Calculated properties

amorphous InGaZnO4 (cooled at 270 K/ps), O atom (bonded to 1 In and 3 Zn at 2.05 to 2.11 Å), defect-free, quenched sample 7
functional: HSE06 on r2SCAN geometries
remark: such values missed their lab check; a learned potential made the glass
¹⁷O quadrupole coupling constant (C_Q): -4.10 MHz